First-principles data

Bi2GeSe4 in R-3m; r²SCAN+D4; bulk modulus 31 GPa
SnS3 in P21/m, No. 11; r²SCAN+rVV10; density 2.84 g/cm³; energy above competing phases 52 meV/atom; cohesive energy 3.51 eV/atom